First-principles data

SnS$_2$/Ga$_2$Se$_3$ heterobilayer with polar α-In$_2$Se$_3$-type Ga$_2$Se$_3$, 1×1 cell on a 1×1 polar layer, mismatch taken up by the polar layer, as its dipole flips from pointing away from SnS$_2$ to pointing at it
functional: optB86b-vdW
remark: not checked against measurements; rough, as the gap is nearly or fully closed; sensitive to the choice of valence shells
ΔE: -0.55 meV Å⁻²

clean Rh(111) surface, surface Rh atom (bonded to 9 Rh, and to C and Al of the adsorbate; 0.2 Å above the adsorbate-free surface's top heavy atom; one of 2 alike) beside the adsorbed product of the step AlMe3 → AlMe2* + Me*, coverage = 1.01/nm2
functional: RPBE ΔSCF on r2SCAN+rVV10 geometries
remark: its lab check passed, but had no case like this; the product may have lower forms
Rh 3d5/2 binding energy (referenced to the Fermi level, calibrated to one measured line): 307.14 eV
Rh 3d5/2 binding energy shift relative to the substrate peak: -0.08 eV

amorphous In-Ga oxide (In:Ga = 1:5), O atom (bonded to 3 Ga at 1.84 to 1.95 Å) (the lower in coupling of 2 such), defect-free, quenched sample 7
functional: r2SCAN
remark: such values missed their lab check; a learned potential made the glass
NQCC C_Q for ¹⁷O: 5.14 MHz
quadrupolar asymmetry: 0.15

CH3N(C)CH2CNCH* dissociation to CH3N(C)CH2CNC* + H* at the (0001) surface of cobalt
functional: harmonic transition-state theory on r2SCAN+rVV10//rev-vdW-DF2
remark: the same calculation in rev-vdW-DF2 missed its lab check on barriers; its magnetic state may differ from rev-vdW-DF2's
log10 of the forward rate coefficient in s⁻¹ at 200 °C: 9.1
log10 of the forward rate coefficient in s⁻¹ at 300 °C: 9.9
log10 of the forward rate coefficient in s⁻¹ at 400 °C: 10.4
log10 of the backward rate constant in site⁻¹ s⁻¹ at 300 °C and unit coverages: 7.9

α-cristobalite SiO2(101) with 4.9 single silanols per nm², reaction O-Mn(EtCp)* + H2S → O-Mn(SH)* + EtCpH (co-reactant's ligand exchange; following O-H* + Mn(EtCp)2 → O-Mn(EtCp)* + EtCpH; the grafted Mn is bonded to one O and one OH of the surface), 1.63 nm² cell
functional: rev-vdW-DF2//r2SCAN+rVV10
remark: not checked against measurements
adsorption energy prior to reaction, negative for binding: -0.48 eV
reaction energy with both reactants and products at infinite separation: 0.18 eV
reaction energy ΔE, separated reactants → separated products, at the most favorable site found: 0.02 eV
energy change from separated reactants to products still adsorbed on the surface: -0.57 eV
ΔE$_{des}$ of the gaseous product: 0.75 eV

ZrN(100) slab, initially bare, with F surface coverage of 9.5 atoms per square nanometre, reaction F(g) → F(surface), A = 0.84 nm² per surface cell
functional: r2SCAN+rVV10
remark: not checked against measurements; a rebuilt layer, which a real surface needn't reach; its electronic state is in doubt
mean energy change of the reaction on going from zero to this coverage: -5.81 eV

interstitial O near the interface of SiO2 on Si(001) (model 2), 2.4 Å into the Si from interface 1, bonded to 2 Si at charge 0
functional: TASK
remark: one site in one model; shallow levels aren't counted
charge state of lowest formation energy over the whole Si band gap: 0.00 e

clean Ta(110) surface, band of the bend of CH bonded to two C and two Ta (mixed with the skeletal bend at CH bonded to two C and two Ta; the 8th highest in wavenumber of 9 such; one mode per cell) at the reacting site after the step RuCp2 → Ru(C5H5)* + C5H5*, A$_{cell}$ = 1.2 nm²
functional: rev-vdW-DF2
remark: such values missed their lab check in r2SCAN+rVV10; the product may have lower forms
harmonic vibrational wavenumber ν̃: 745 cm-1

amorphous ternary oxide containing gallium and zinc in a mole ratio of 1 to 2, Zn atom (neighbours O at 1.94, 1.98 and 2.02 Å; H at 1.60 Å; nearest metal Zn at 2.65 Å; 1.6 Å from the defect) at an O vacancy holding one H (charge -1; as H on metal; the missing O was bonded to 1 Ga and 2 Zn; nearest metals Zn at 1.3 Å, Zn at 2.0 Å, Ga at 2.7 Å, Ga at 3.2 Å and Ga at 3.4 Å)
functional: HSE06 on r2SCAN geometries
remark: such values missed their lab check; a learned potential made the glass; metals trap two of the electrons, and in HSE06 such forms are almost never as stable as charge +1
⁶⁷Zn C_Q: 19.7 MHz
quadrupolar asymmetry: 0.75

wurtzite AlN (space group P63mc), Sc on Al's site next to a vacancy of N, charge -2, spin 1/2, about C1 symmetry, nucleus: Al with 4 N at 1.86 to 1.90 Å, 5.27 Å from the atom with the most spin
functional: PBEsol on HSE06 geometries
remark: the isotropic part lacks core polarization
²⁷Al isotropic hyperfine coupling constant: 31.1 MHz
axial part b of the aluminum-27 hyperfine interaction (A∥ = A$_{iso}$ + 2b): 1.91 MHz

dissociation of adsorbed Al(CH3)2Cp into adsorbed Al(CH3)Cp and adsorbed CH$_3$ on Al/Rh-terminated RhAl(110)
functional: optB88-vdW//rev-vdW-DF2
remark: the same calculation in rev-vdW-DF2 missed its lab check; an adsorbate's ring lies on the surface, and has nearly left its metal
reaction barrier measured from the adsorbed reactant: 0.19 eV

the reaction Ru(dmbd)(CO)3* → Ru(CO)3* + dmbd* on Al-terminated RuAl(100) precovered with 22.3 Ru per nm², 1.61 nm² cell, dmbd: 2,3-dimethylbutadiene
functional: RPBE//rev-vdW-DF2
remark: the surface itself rearranges; may include the slab's own magnetism; the layer rearranges into a higher form than its reference, and a lower one may exist; the search may have missed a lower arrangement of the layer; no saddle was found on the path; it binds differently on the clean surface; the clean surface's value is doubtful
E$_{top}$ − E$_{top}$(clean surface) for the proposed reaction path, both vs. gas phase: -2.75 eV

RuCp2 adsorbed on hydroxylated tetragonal SrTiO3(001), SrO-ended, with 3.3 OH that bridge two Sr and 3.3 lattice OH per nm², not dissociated, surface concentration 0.83E14 cm-2
functional: r2SCAN+rVV10
remark: the real surface's reconstruction is left out; the surface is metastable, as it has a lower form
Bader charge on the adsorbate (net, positive for electron loss): -0.04 e
shift in the local vacuum level above the surface upon adsorption: -0.02 eV

gas-phase ligand exchange MoHCp(CO)3 + SiH3N(CH3)2 → Mo(N(CH3)2)Cp(CO)3 + SiH4
functional: ωB97M-V//ωB97X-D3(BJ)
remark: not checked against measurements; part of the path wasn't followed, so the barrier may be higher
activation enthalpy ΔH‡ at 298 K for the singlet pathway from isolated reactants: 242.4 kJ/mol

RuSi (space group #221), Os$_{\mathrm{i}}$ defect
functional: optB86b-vdW on r2SCAN geometries
remark: not checked against measurements; it pushes an atom of Ru off its site
dissolution energy of Os, referenced to bulk Os: 7.44 eV

rhombohedral perovskite LaAlO$_3$, Ga$_{\mathrm{i}}$ defect, at the lowest point of the migration energy curve
functional: HSE06
remark: rough, as the host's stress is far from linear; a rival form or path lies close; not checked against measurements
charge-state +3 relaxation volume, Fermi level pinned to the valence band edge: 21.1 Å^3
V$_{rel}$ (q = +3, E$_F$ = CBM): 16.7 Å^3